Within rSCAN, Al4P2BiAs (I-4) is found to have a directionally averaged hole effective mass (harmonic mean) of 0.272 m0 and a formation energy referenced to the I-42d phases of Al2PBi and Al2PAs of 25.38 meV per atom.
Within MACE-MPA-0 (machine-learned potential), the (0 0 1) CuO6Ta2 surface (P-1, #2) (11.9 Å slab) (remark: not the ground state) is found to have a surface energy per unit area of 1.2 J m⁻².
AsCd3IMgSe2 (P1, #1) was studied in DFT-LDA (remark: doubtful: it includes the strain energy of another functional's geometry), where its formation energy referenced to the I-4 phases of Cd4AsSe2I and Mg4AsSe2I equals -0.054 meV per atom.
Within OFR2, Al6PtSr (P4/mmm, #123) (remark: doubtful) is found to have an average DOS within approximately ±0.4 eV of the Fermi level of 0.274 states/eV per atom.